Simulation summary

| Formula | System | Method | Remark | Result |
|---|---|---|---|---|
| reaction Hf(N(CH3)2)3(Cp)* + H* → Hf(N(CH3)2)3* + CpH* on Hf/N-terminated HfN(100) | - | harmonic transition-state theory on optB88-vdW//rev-vdW-DF2 | the same calculation in rev-vdW-DF2 missed its lab check on barriers; the path may rise further; only an estimate, as no saddle converged | log10 of the forward rate constant in s⁻¹ at 200 °C, per site at unit coverages -18.4; log10 of the forward rate constant in s⁻¹ at 300 °C, per site at unit coverages -13.2; log10 of the forward rate constant in s⁻¹ at 400 °C, per site at unit coverages -9.5; log10 of the reverse rate constant in s⁻¹ at 300 °C, per site at unit coverages -17.3 |
| the reaction Rh(CH2CHCHCH2)(Cp)* + O* → Rh(CH2CHCHCH2)* + cyclo[CH(O)CHCHCHCH]* on Rh(111) precovered with 10.2 O per nm² | 1.57 nm² cell | harmonic transition-state theory on rev-vdW-DF2 | this method missed its lab check on clean surfaces' barriers; an adsorbate's ring lies on the surface, and has nearly left its metal; the barrier may be too high, as the path starts above the reactants' lowest state; the barrier may be too low, as DFT didn't follow the whole path; DFT didn't follow the whole path; may be too fast, as any rise to the separated fragments isn't counted | log10 of the forward rate constant in s⁻¹ at 200 °C, per site at unit coverages -5.6; log10 of the forward rate constant in s⁻¹ at 300 °C, per site at unit coverages -2.3; log10 of the forward rate constant in s⁻¹ at 400 °C, per site at unit coverages 0.1 |
| SiH3N(CH3)2* → N(CH3)2* + SiH3* on Si-terminated CoSi2(111) with 3.6 CO nm⁻² preadsorbed | 1.12 nm² cell | harmonic transition-state theory on r2SCAN+rVV10//rev-vdW-DF2 | the same calculation in rev-vdW-DF2 missed its lab check on clean surfaces' barriers; a lower path may have been missed; may be too fast, as any rise to the separated fragments isn't counted | log10 of the rate constant of the forward reaction in s⁻¹ at 200 °C 5.1; log10 of the rate constant of the forward reaction in s⁻¹ at 300 °C 6.3; log10 of the rate constant of the forward reaction in s⁻¹ at 400 °C 7.2 |
| the reaction CH3OH* → CH2OH* + H* on Ir(211) precovered with 1.8 CH2CHCH2 per nm² | 1.09 nm² cell | harmonic transition-state theory on r2SCAN+rVV10//rev-vdW-DF2 | the same calculation in rev-vdW-DF2 missed its lab check on clean surfaces' barriers | log10 of the rate constant of the forward reaction in s⁻¹ at 200 °C 9.0; log10 of the rate constant of the forward reaction in s⁻¹ at 300 °C 9.6; log10 of the rate constant of the forward reaction in s⁻¹ at 400 °C 10.0; log10 of the reverse rate constant in s⁻¹ at 300 °C, per site at unit coverages 1.5 |
| SiH3SiH* → SiH3* + SiH* step on the Ni/Si-terminated NiSi(010) slab (bulk axes ordered b < a < c) | - | harmonic transition-state theory on rev-vdW-DF2 | this method missed its lab check on barriers; the saddle has no imaginary mode on a rigid slab; the saddle is mainly another motion than the bond's breaking | log10 of the rate constant of the forward reaction in s⁻¹ at 200 °C 8.1; log10 of the rate constant of the forward reaction in s⁻¹ at 300 °C 9.0; log10 of the rate constant of the forward reaction in s⁻¹ at 400 °C 9.6 |
| dissociation of adsorbed Cp2MoH2 into adsorbed CpMoH2 and Cp on the Mo(110) surface bearing 6.8 O per square nanometre | 1.75 nm² cell | harmonic transition-state theory on optB88-vdW//rev-vdW-DF2 | the same calculation in rev-vdW-DF2 missed its lab check on clean surfaces' barriers; an adsorbate's ring lies on the surface, and has nearly left its metal; may be too fast, as any rise to the separated fragments isn't counted | log10 of the rate constant of the forward reaction in s⁻¹ at 200 °C 10.3; log10 of the rate constant of the forward reaction in s⁻¹ at 300 °C 10.9; log10 of the rate constant of the forward reaction in s⁻¹ at 400 °C 11.2 |
| the reaction Ru(CH2CHCH2)2(cod)* → Ru(CH2CHCH2)(cod)* + CH2CHCH2* on Ru(0001) precovered with 7.5 CO per nm² | 1.59 nm² cell, cod: 1,5-cyclooctadiene | harmonic transition-state theory on optB88-vdW//rev-vdW-DF2 | the same calculation in rev-vdW-DF2 missed its lab check on clean surfaces' barriers; the barrier may be too high, as the path starts above the reactants' lowest state; the saddle has no imaginary mode on a rigid slab; a lower path may have been missed; the saddle is mainly another motion than the bond's breaking; may be too fast, as any rise to the separated fragments isn't counted | log10 of the rate constant of the forward reaction in s⁻¹ at 200 °C 5.6; log10 of the rate constant of the forward reaction in s⁻¹ at 300 °C 6.9; log10 of the rate constant of the forward reaction in s⁻¹ at 400 °C 7.8 |
| surface reaction SiH2Cl2* ⟶ SiHCl2* + H* over Si-terminated MnP-type RhSi (011) (b < a < c) bearing 12.6 Si per nm² of precoverage | 1.58 nm² cell | harmonic transition-state theory on rev-vdW-DF2 | this method missed its lab check on clean surfaces' barriers; the search may have missed a lower arrangement of the layer | log10 of the rate constant of the forward reaction in s⁻¹ at 200 °C 7.4; log10 of the rate constant of the forward reaction in s⁻¹ at 300 °C 8.1; log10 of the rate constant of the forward reaction in s⁻¹ at 400 °C 8.5; log10 of the reverse rate constant in s⁻¹ at 300 °C, per site at unit coverages 2.1; reactive sticking coefficient at 300 °C (log10) -4.3 |
| SiH3N(CH3)2* → N(CH3)2* + SiH3* on the Mo/Si-terminated tetragonal MoSi2(110) surface | - | harmonic transition-state theory on r2SCAN+rVV10//rev-vdW-DF2 | the same calculation in rev-vdW-DF2 missed its lab check on barriers | log10 of the rate constant of the forward reaction in s⁻¹ at 200 °C 3.0; log10 of the rate constant of the forward reaction in s⁻¹ at 300 °C 4.7; log10 of the rate constant of the forward reaction in s⁻¹ at 400 °C 5.9; log10 of the reverse rate constant in s⁻¹ at 300 °C, per site at unit coverages 6.4; reactive sticking coefficient at 300 °C (log10) 0.0 |
| reaction Al(CH3CH(CH2)CH3)(dmap)* → Al(dmap)* + CH3CH(CH2)CH3* on Al-terminated NiAl(100) | dmap: 1-dimethylamino-2-propoxide | harmonic transition-state theory on RPBE//rev-vdW-DF2 | the saddle has no imaginary mode on a rigid slab | log10 of the rate constant of the forward reaction in s⁻¹ at 200 °C 5.1; log10 of the rate constant of the forward reaction in s⁻¹ at 300 °C 6.4; log10 of the rate constant of the forward reaction in s⁻¹ at 400 °C 7.2; log10 of the reverse rate constant in s⁻¹ at 300 °C, per site at unit coverages 2.2 |
| surface reaction SiH3Cl_ad → SiH2Cl_ad + H_ad on Si-terminated NbSi2(10-12) in the presence of 6.5 coadsorbed Br per nm² | 1.53 nm² cell | harmonic transition-state theory on r2SCAN+rVV10//rev-vdW-DF2 | the same calculation in rev-vdW-DF2 missed its lab check on clean surfaces' barriers; the surface itself rearranges; the layer rearranges into a higher form than its reference, and a lower one may exist; getting through the layer probably has a higher barrier | log10 of the rate constant of the forward reaction in s⁻¹ at 200 °C 2.5; log10 of the rate constant of the forward reaction in s⁻¹ at 300 °C 4.0; log10 of the rate constant of the forward reaction in s⁻¹ at 400 °C 5.0; log10 of the reverse rate constant in s⁻¹ at 300 °C, per site at unit coverages 5.7; log10 γ (reaction probability per gas-phase collision with the surface, no blocking by the layer, 300 °C) -9.0 |
| the reaction SiH2I2* → SiH2I* + I* on Si-terminated C54-TiSi2(111) precovered with 15.4 F per nm² | 1.36 nm² cell | harmonic transition-state theory on rev-vdW-DF2 | this method missed its lab check on clean surfaces' barriers; the surface itself rearranges; the layer rearranges into a lower form than its reference; the layer has a lower arrangement that the search missed; counts from the reactant's rearranged layer; the top may be too high, as its layer is in a higher form than the reactant's; may include a further rebuilding of the surface | log10 of the rate constant of the forward reaction in s⁻¹ at 200 °C -13.4; log10 of the rate constant of the forward reaction in s⁻¹ at 300 °C -8.9; log10 of the rate constant of the forward reaction in s⁻¹ at 400 °C -5.8 |
| the reaction Ru(chd)(CO)3* → Ru(chd)(CO)2* + CO* on Al-terminated RuAl(100) precovered with 1.9 CH3CH(CH2)CH3 per nm² | 1.61 nm² cell, chd: 1,3-cyclohexadiene | harmonic transition-state theory on rev-vdW-DF2 | this method missed its lab check on clean surfaces' barriers; DFT didn't follow the whole path; may be too fast, as any rise to the separated fragments isn't counted | log10 of the rate constant of the forward reaction in s⁻¹ at 200 °C 8.5; log10 of the rate constant of the forward reaction in s⁻¹ at 300 °C 9.1; log10 of the rate constant of the forward reaction in s⁻¹ at 400 °C 9.6 |
| the reaction SiHCl3* → SiCl3* + H* on Si-terminated Mo3Si(110) precovered with 7.4 Br per nm² | 1.35 nm² cell | harmonic transition-state theory on rev-vdW-DF2 | this method missed its lab check on clean surfaces' barriers; the layer rearranges into a higher form than its reference, and a lower one may exist; DFT didn't follow the whole path; may be too fast, as any rise to the separated fragments isn't counted | log10 of the rate constant of the forward reaction in s⁻¹ at 200 °C -2.2; log10 of the rate constant of the forward reaction in s⁻¹ at 300 °C 0.2; log10 of the rate constant of the forward reaction in s⁻¹ at 400 °C 1.9; log10 γ (reaction probability per gas-phase collision with the surface, no blocking by the layer, 300 °C) -13.4 |
| dissociation of adsorbed Al(N(CH3)2)3Br into adsorbed Al(N(CH3)2)3 and adsorbed Br on Al-terminated D0₂₃-ZrAl3(110) | - | harmonic transition-state theory on RPBE//rev-vdW-DF2 | - | log10 of the rate constant of the forward reaction in s⁻¹ at 200 °C 10.0; log10 of the rate constant of the forward reaction in s⁻¹ at 300 °C 10.6; log10 of the rate constant of the forward reaction in s⁻¹ at 400 °C 11.1; log10 of the reverse rate constant in s⁻¹ at 300 °C, per site at unit coverages 2.5 |
| decomposition of adsorbed Si3H8 to adsorbed SiH3SiH2 and adsorbed SiH3 on Si/Ti-terminated Ti5Si3(0001) | - | harmonic transition-state theory on optB88-vdW//rev-vdW-DF2 | the same calculation in rev-vdW-DF2 missed its lab check on barriers; the program warned about an electronic state; it probably has a faster way to split; no saddle, as the path falls straight to the products | log10 of the rate constant of the forward reaction in s⁻¹ at 200 °C 11.7; log10 of the rate constant of the forward reaction in s⁻¹ at 300 °C 11.7; log10 of the rate constant of the forward reaction in s⁻¹ at 400 °C 11.7; log10 of the reverse rate constant in s⁻¹ at 300 °C, per site at unit coverages -4.3; reactive sticking coefficient at 300 °C (log10) 0.0 |
| elementary step Hf(CH3)* → Hf(CH2)* + H* on the Si-terminated (210) surface of HfSi (cell with b < c < a) | - | harmonic transition-state theory on RPBE//rev-vdW-DF2 | - | log10 of the rate constant of the forward reaction in s⁻¹ at 200 °C 2.9; log10 of the rate constant of the forward reaction in s⁻¹ at 300 °C 4.6; log10 of the rate constant of the forward reaction in s⁻¹ at 400 °C 5.9; log10 of the reverse rate constant in s⁻¹ at 300 °C, per site at unit coverages 8.5 |